At the DFT (r2SCAN) level, Hf3TiMo2C4N2 (C2) shows a DOS within ~0.4 eV of EF of 0.335 states/eV per atom.
At the OFR2 level, a neutral vacancy on the Bi sublattice in trigonal intermetallic InSnBi (No. 156) (periodic cell with 27 atoms) shows a DOS within ~0.4 eV of EF of 0.543 states/eV per atom.
At the DFT-PBEsol level, BeCu2GeSe4 (Amm2) shows a DOS within ~0.4 eV of EF of 0.285 states/eV per atom.
According to DFT-PBEsol, a neutral vacancy on the Co sublattice (next to 6 Ag and 6 Co) in rhombohedral intermetallic Co2Ag2Cu (No. 160) (periodic cell with 35 atoms) has a DOS within ~0.4 eV of EF of 0.913 states/eV per atom, a degree of spin polarisation around EF of -66.22 %, a net μ_spin per cell of 21.75 Bohr magnetons and a largest on-site spin moment of 1.752 Bohr magnetons.
At the DFT-PBEsol level, Sc substituting for Hf in monoclinic HfSi2 (hafnium disilicide) (No. 15) (sublattice concentration 1/10) shows a DOS within ~0.4 eV of EF of 0.230 states/eV per atom.
At the DFT-PBEsol level, a neutral vacancy on the Cu sublattice (site 3 of 5) in monoclinic intermetallic AgCu8Sn3 (No. 5) (periodic cell with 48 atoms) shows a DOS within ~0.4 eV of EF of 0.272 states/eV per atom.
According to DFT-PBEsol, In substituting for Al in Ti2MoAlC2 (P63mc) (1 in 8) has a DOS within ~0.4 eV of EF of 0.348 states/eV per atom.
At the r2SCAN+SOC level, a neutral Ca vacancy in CaLaPt4 (F-43m) (24-atom cell) shows a DOS within ~0.4 eV of EF of 0.575 states/eV per atom.
At the MGGAC level, cubic intermetallic BaNiSn (No. 198) shows a DOS within ~0.4 eV of EF of 0.413 states/eV per atom.
At the hybrid DFT (HSE06) level, In substituting for Si (next to 4 Ge) in triclinic Sn3Ge8Si3 (No. 1) (sublattice concentration 1/6) shows a DOS within ~0.4 eV of EF of 0.099 states/eV per atom.
At the DFT (r2SCAN) level, SnSi6C2Ge5 (R3m) shows a DOS within ~0.4 eV of EF of 0.054 states/eV per atom.
According to r2SCAN+SOC, a neutral vacancy on the Ta sublattice (next to 1 Pd and 13 Ta) in tetragonal intermetallic Ta2Pd (No. 129) (periodic cell with 24 atoms) has a DOS within ~0.4 eV of EF of 0.767 states/eV per atom.
At the DFT (r2SCAN) level, As substituting for N (site 3 of 3) in rhombohedral Ti4VC2N3 (No. 160) (sublattice concentration 1/12) shows a DOS within ~0.4 eV of EF of 0.368 states/eV per atom.
According to hybrid DFT (HSE06), F substituting for N in orthorhombic La3B2N4 (No. 71) (sublattice concentration 1/16) has a DOS within ~0.4 eV of EF of 0.129 states/eV per atom.
According to DFT (r2SCAN), Ge substituting for Si in Sr2RuRhSi2 (P-4m2) (6.25% Ge) (remark: doubtful: it relaxed to a cell whose proportions differ from the given one's by over 8%) has a DOS within ~0.4 eV of EF of 0.509 states/eV per atom.
At the DFT (LDA) level, tetragonal CaCoNiGe2 (calcium cobalt nickel germanide) (No. 119) shows a DOS within ~0.4 eV of EF of 0.733 states/eV per atom, a degree of spin polarisation around EF of -1.46 % and a largest on-site spin moment of 0.255 Bohr magnetons.